the reaction chain-C6* → CCCCC* + C* on Si-terminated PtSi(011) (axes b < a < c) (chain-C6: a chain of bare carbon atoms) was studied in harmonic transition-state theory on rev-vdW-DF2 (remark: this method missed its lab check on barriers), where its log10 of the forward rate constant in s⁻¹ at 200 °C equals -14.8, its log10 of the forward rate constant in s⁻¹ at 300 °C equals -10.1, its log10 of the forward rate constant in s⁻¹ at 400 °C equals -6.8 and its log10 of the reverse rate coefficient in s⁻¹ per surface site at 300 °C, for unit coverages of the reacting species equals 4.8. Within harmonic transition-state theory on optB88-vdW//rev-vdW-DF2, the reaction Mo(N(CH3)2)N* + H* → MoN* + HN(CH3)2* on Mo/N-terminated β-Mo2N(001) (remark: the same calculation in rev-vdW-DF2 missed its lab check on barriers; the saddle is only one stage's, and another may be higher; DFT didn't follow the whole path) is found to have a log10 of the forward rate constant in site⁻¹ s⁻¹ at 200 °C and unit coverages of -6.3, a log10 of the forward rate constant in site⁻¹ s⁻¹ at 300 °C and unit coverages of -3.0, a log10 of the forward rate constant in site⁻¹ s⁻¹ at 400 °C and unit coverages of -0.7 and a log10 of the reverse rate coefficient in s⁻¹ per surface site at 300 °C, for unit coverages of the reacting species of 5.3. the reaction Cu(acac)2* → Cu(CH3C(O)CHC(CH2)O)(acac)* + H* on Al-terminated θ-CuAl2(001) precovered with 1.1 acac per nm² (1.83 nm² cell, acac: acetylacetonate) was studied in harmonic transition-state theory on optB88-vdW//rev-vdW-DF2 (remark: the same calculation in rev-vdW-DF2 missed its lab check on clean surfaces' barriers; it may split as it lands; may be too fast, as any rise to the separated fragments isn't counted), where its log10 of the forward rate constant in s⁻¹ at 200 °C equals 4.3, its log10 of the forward rate constant in s⁻¹ at 300 °C equals 5.7 and its log10 of the forward rate constant in s⁻¹ at 400 °C equals 6.6. *CH$_{3}$C(O)CHC(CH$_{2}$)O → *CH$_{3}$C(O)CHCCH$_{2}$ + *O over Mo(321) was studied in harmonic transition-state theory on RPBE//rev-vdW-DF2, where its log10 of the forward rate constant in s⁻¹ at 200 °C equals 9.5, its log10 of the forward rate constant in s⁻¹ at 300 °C equals 10.3, its log10 of the forward rate constant in s⁻¹ at 400 °C equals 10.8 and its log10 of the reverse rate coefficient in s⁻¹ per surface site at 300 °C, for unit coverages of the reacting species equals -0.9. the reaction CCHCHCCO* → CCHCHC* + CO* on Rh(211) was studied in harmonic transition-state theory on rev-vdW-DF2 (remark: this method missed its lab check on barriers), where its log10 of the forward rate constant in s⁻¹ at 200 °C equals 8.2, its log10 of the forward rate constant in s⁻¹ at 300 °C equals 9.1, its log10 of the forward rate constant in s⁻¹ at 400 °C equals 9.7 and its log10 of the reverse rate coefficient in s⁻¹ per surface site at 300 °C, for unit coverages of the reacting species equals -0.3. cleavage of hydrogen from surface-bound CH$_{3}$CHCHC, with CH$_{2}$CHCHC and H both staying adsorbed, on tetragonal WSi$_{2}$(112) terminated by silicon was studied in harmonic transition-state theory on RPBE//rev-vdW-DF2, where its log10 of the forward rate constant in s⁻¹ at 200 °C equals 0.9, its log10 of the forward rate constant in s⁻¹ at 300 °C equals 3.0 and its log10 of the forward rate constant in s⁻¹ at 400 °C equals 4.5. Within harmonic transition-state theory on optB88-vdW//rev-vdW-DF2, the reaction Ru(acac)2* → Ru(CH3C(O)CHC(CH2)O)(acac)* + H* on Ru(10-15) (acac: acetylacetonate) (remark: the same calculation in rev-vdW-DF2 missed its lab check on barriers) is found to have a log10 of the forward rate constant in s⁻¹ at 200 °C of 8.6, a log10 of the forward rate constant in s⁻¹ at 300 °C of 9.2, a log10 of the forward rate constant in s⁻¹ at 400 °C of 9.7 and a log10 of the reverse rate coefficient in s⁻¹ per surface site at 300 °C, for unit coverages of the reacting species of 3.3. the reaction COH* → OH* + C* on Ni/Si-terminated NiSi(111) was studied in harmonic transition-state theory on rev-vdW-DF2 (remark: this method missed its lab check on barriers), where its log10 of the forward rate constant in s⁻¹ at 200 °C equals 9.3, its log10 of the forward rate constant in s⁻¹ at 300 °C equals 9.8 and its log10 of the forward rate constant in s⁻¹ at 400 °C equals 10.2. Within harmonic transition-state theory on RPBE//rev-vdW-DF2, the surface reaction AlHBr$_{2}$_ads → AlBr$_{2}$_ads + H_ads on Al$_{3}$Sc(111), Al/Sc termination is found to have a log10 of the forward rate constant in s⁻¹ at 200 °C of 12.6, a log10 of the forward rate constant in s⁻¹ at 300 °C of 12.5, a log10 of the forward rate constant in s⁻¹ at 400 °C of 12.5, a log10 of the reverse rate coefficient in s⁻¹ per surface site at 300 °C, for unit coverages of the reacting species of 9.3 and a log10 of the reaction probability per incident gas molecule at 300 °C of 0.0. Within harmonic transition-state theory on r²SCAN+rVV10//rev-vdW-DF2, Al(CH$_{3}$)BrCl_ads → Al(CH$_{3}$)Cl_ads + Br_ads on aluminum-terminated Al$_{3}$Ta(110) (remark: the same calculation in rev-vdW-DF2 missed its lab check on barriers) is found to have a log10 of the forward rate constant in s⁻¹ at 200 °C of 7.6, a log10 of the forward rate constant in s⁻¹ at 300 °C of 8.5, a log10 of the forward rate constant in s⁻¹ at 400 °C of 9.1, a log10 of the reverse rate coefficient in s⁻¹ per surface site at 300 °C, for unit coverages of the reacting species of 11.8 and a log10 of the reaction probability per incident gas molecule at 300 °C of 0.0. Within harmonic transition-state theory on rev-vdW-DF2, the reaction NHNH* → NHN* + H* on Ni(111) (remark: this method missed its lab check on barriers) is found to have a log10 of the forward rate constant in s⁻¹ at 200 °C of 4.5, a log10 of the forward rate constant in s⁻¹ at 300 °C of 6.1, a log10 of the forward rate constant in s⁻¹ at 400 °C of 7.2, a log10 of the reverse rate coefficient in s⁻¹ per surface site at 300 °C, for unit coverages of the reacting species of 2.5 and a log10 of the reaction probability per incident gas molecule at 300 °C of 0.0. Within harmonic transition-state theory on RPBE//rev-vdW-DF2, the reaction MoBr* → Mo* + Br* on Si-terminated tetragonal MoSi2(112) precovered with 12.1 O per nm² (1.24 nm² cell) (remark: the surface itself rearranges; the layer rearranges into a higher form than its reference, and a lower one may exist; the layer has a lower arrangement that the search missed; may include a further rebuilding of the surface) is found to have a log10 of the forward rate constant in s⁻¹ at 200 °C of 10.3, a log10 of the forward rate constant in s⁻¹ at 300 °C of 10.6 and a log10 of the forward rate constant in s⁻¹ at 400 °C of 10.9.